gaseous CClBr3, name: tribromochloromethane
functional: binary-encounter-Bethe (BEB) theory on Hartree-Fock orbitals with an ωB97M-V threshold
remark: not checked against measurements
total electron-impact ionization cross section Q_ion(100 eV): 15.1 Å²
total electron-impact ionization cross section Q_ion(200 eV): 11.5 Å²
total electron-impact ionization cross section Q_ion(500 eV): 6.53 Å²
total electron-impact ionization cross section Q_ion(1000 eV): 3.90 Å²

gaseous Mg(O2CH)2, name: bis(formato)magnesium
functional: binary-encounter-Bethe (BEB) theory on Hartree-Fock orbitals with an ωB97M-V threshold
remark: not checked against measurements
total electron-impact ionization cross section Q_ion(100 eV): 10.3 Å²
total electron-impact ionization cross section Q_ion(200 eV): 8.89 Å²
total electron-impact ionization cross section Q_ion(500 eV): 5.58 Å²
total electron-impact ionization cross section Q_ion(1000 eV): 3.48 Å²

gaseous ZnCl2(C2H4), name: dichloro(ethylene)zinc
functional: binary-encounter-Bethe (BEB) theory on Hartree-Fock orbitals with an ωB97M-V threshold
remark: not checked against measurements
total electron-impact ionization cross section Q_ion(100 eV): 13.2 Å²
total electron-impact ionization cross section Q_ion(200 eV): 10.7 Å²
total electron-impact ionization cross section Q_ion(500 eV): 6.49 Å²
total electron-impact ionization cross section Q_ion(1000 eV): 4.03 Å²

gaseous Si(OEt)4, name: tetraethoxysilane (TEOS)
functional: binary-encounter-Bethe (BEB) theory on Hartree-Fock orbitals with an ωB97M-V threshold
remark: not checked against measurements
total electron-impact ionization cross section Q_ion(100 eV): 28.8 Å²
total electron-impact ionization cross section Q_ion(200 eV): 23.7 Å²
total electron-impact ionization cross section Q_ion(500 eV): 14.2 Å²
total electron-impact ionization cross section Q_ion(1000 eV): 8.70 Å²

gaseous N2H2, name: diazene
functional: binary-encounter-Bethe (BEB) theory on Hartree-Fock orbitals with an ωB97M-V threshold
remark: not checked against measurements
total electron-impact ionization cross section Q_ion(100 eV): 4.06 Å²
total electron-impact ionization cross section Q_ion(200 eV): 3.38 Å²
total electron-impact ionization cross section Q_ion(500 eV): 2.05 Å²
total electron-impact ionization cross section Q_ion(1000 eV): 1.26 Å²

gaseous PO2I, name: iododioxophosphorus
functional: binary-encounter-Bethe (BEB) theory on Hartree-Fock orbitals with an ωB97M-V threshold
remark: not checked against measurements
total electron-impact ionization cross section Q_ion(100 eV): 8.90 Å²
total electron-impact ionization cross section Q_ion(200 eV): 7.17 Å²
total electron-impact ionization cross section Q_ion(500 eV): 4.26 Å²
total electron-impact ionization cross section Q_ion(1000 eV): 2.60 Å²

gaseous CF3CHO, name: trifluoroacetaldehyde
functional: binary-encounter-Bethe (BEB) theory on Hartree-Fock orbitals with an ωB97M-V threshold
remark: not checked against measurements
total electron-impact ionization cross section Q_ion(100 eV): 7.06 Å²
total electron-impact ionization cross section Q_ion(200 eV): 6.54 Å²
total electron-impact ionization cross section Q_ion(500 eV): 4.34 Å²
total electron-impact ionization cross section Q_ion(1000 eV): 2.77 Å²

gaseous MnO2, name: manganese dioxide
functional: binary-encounter-Bethe (BEB) theory on Hartree-Fock orbitals with an ωB97M-V threshold
remark: not checked against measurements; its ionization threshold is unsure; Hartree-Fock's electronic state may differ from DFT's
total electron-impact ionization cross section Q_ion(100 eV): 5.34 Å²
total electron-impact ionization cross section Q_ion(200 eV): 4.88 Å²
total electron-impact ionization cross section Q_ion(500 eV): 3.25 Å²
total electron-impact ionization cross section Q_ion(1000 eV): 2.08 Å²

gaseous N2H4, name: hydrazine
functional: binary-encounter-Bethe (BEB) theory on Hartree-Fock orbitals with an ωB97M-V threshold
remark: not checked against measurements
total electron-impact ionization cross section Q_ion(100 eV): 5.25 Å²
total electron-impact ionization cross section Q_ion(200 eV): 4.29 Å²
total electron-impact ionization cross section Q_ion(500 eV): 2.57 Å²
total electron-impact ionization cross section Q_ion(1000 eV): 1.57 Å²

gaseous LaCl3(OH2), name: aquatrichlorolanthanum
functional: binary-encounter-Bethe (BEB) theory on Hartree-Fock orbitals with an ωB97M-V threshold
remark: not checked against measurements; Hartree-Fock's electronic state may differ from DFT's
total electron-impact ionization cross section Q_ion(100 eV): 16.0 Å²
total electron-impact ionization cross section Q_ion(200 eV): 12.5 Å²
total electron-impact ionization cross section Q_ion(500 eV): 7.21 Å²
total electron-impact ionization cross section Q_ion(1000 eV): 4.34 Å²

gaseous ZrClBr3, name: tribromochlorozirconium
functional: binary-encounter-Bethe (BEB) theory on Hartree-Fock orbitals with an ωB97M-V threshold
remark: not checked against measurements; Hartree-Fock's electronic state may differ from DFT's
total electron-impact ionization cross section Q_ion(100 eV): 16.7 Å²
total electron-impact ionization cross section Q_ion(200 eV): 12.7 Å²
total electron-impact ionization cross section Q_ion(500 eV): 7.25 Å²
total electron-impact ionization cross section Q_ion(1000 eV): 4.34 Å²

gaseous GaCl2(OSiMe3), name: dichloro(trimethylsiloxo)gallium
functional: binary-encounter-Bethe (BEB) theory on Hartree-Fock orbitals with an ωB97M-V threshold
remark: not checked against measurements
total electron-impact ionization cross section Q_ion(100 eV): 20.6 Å²
total electron-impact ionization cross section Q_ion(200 eV): 16.5 Å²
total electron-impact ionization cross section Q_ion(500 eV): 9.85 Å²
total electron-impact ionization cross section Q_ion(1000 eV): 6.04 Å²

gaseous GeBr4, name: germanium tetrabromide
functional: binary-encounter-Bethe (BEB) theory on Hartree-Fock orbitals with an ωB97M-V threshold
remark: not checked against measurements
total electron-impact ionization cross section Q_ion(100 eV): 16.8 Å²
total electron-impact ionization cross section Q_ion(200 eV): 12.6 Å²
total electron-impact ionization cross section Q_ion(500 eV): 7.01 Å²
total electron-impact ionization cross section Q_ion(1000 eV): 4.16 Å²

gaseous PbOF2, name: difluorooxolead
functional: binary-encounter-Bethe (BEB) theory on Hartree-Fock orbitals with an ωB97M-V threshold
remark: not checked against measurements; too low, as an outer core shell is left out
total electron-impact ionization cross section Q_ion(100 eV): 6.46 Å²
total electron-impact ionization cross section Q_ion(200 eV): 5.68 Å²
total electron-impact ionization cross section Q_ion(500 eV): 3.64 Å²
total electron-impact ionization cross section Q_ion(1000 eV): 2.28 Å²

gaseous ZrCl4(OMe2), name: tetrachloro(dimethyl ether)zirconium
functional: binary-encounter-Bethe (BEB) theory on Hartree-Fock orbitals with an ωB97M-V threshold
remark: not checked against measurements; Hartree-Fock's electronic state may differ from DFT's
total electron-impact ionization cross section Q_ion(100 eV): 21.8 Å²
total electron-impact ionization cross section Q_ion(200 eV): 17.3 Å²
total electron-impact ionization cross section Q_ion(500 eV): 10.2 Å²
total electron-impact ionization cross section Q_ion(1000 eV): 6.15 Å²

gaseous TaFCl4, name: tetrachlorofluorotantalum
functional: binary-encounter-Bethe (BEB) theory on Hartree-Fock orbitals with an ωB97M-V threshold
remark: not checked against measurements; Hartree-Fock's electronic state may differ from DFT's
total electron-impact ionization cross section Q_ion(100 eV): 15.5 Å²
total electron-impact ionization cross section Q_ion(200 eV): 12.5 Å²
total electron-impact ionization cross section Q_ion(500 eV): 7.39 Å²
total electron-impact ionization cross section Q_ion(1000 eV): 4.50 Å²